Si(100)-(2×1), with one NH2 and one H on each dimer, and every NH2 on the same side of the row, band of the antisymmetric Si-N stretch of NH bonded to two Si (one mode per cell) at the reacting site after the step N-H* + SiMe3(NMe2) → N-SiMe3* + HNMe2, 1.2 nm² cell by r2SCAN+rVV10 (remark: not checked against measurements; this method's intensities are noisy on Si and Ge, and weak ones by twofold or more; the product may have lower forms) -> integrated IR absorption intensity per cell, polarised along the surface normal 120 km/mol